With BEEF-vdW, we obtain for the CuNi2Ru2 (110) surface [No. 139] (slab thickness = 7.4 Å) (remark: doubtful: it includes the strain energy of another functional's geometry) a specific surface energy of 2.4 J/m2.

Calculations on NbTa4Mo4 [Imm2] with r2SCAN yield an average distance d_avg from Ta to the 8 nearest atoms of 2.818 Å.

Calculations on a two-dimensional crystal of NbS10W4 [No. 8] (2 monolayers) with HSE12s yield a theoretical VBM–CBM gap of 0.0 eV.

With rVV10, we obtain for a two-dimensional crystal of Bi2MgTe4 [No. 166] (2 monolayers) an ionisation energy of 5.1 eV.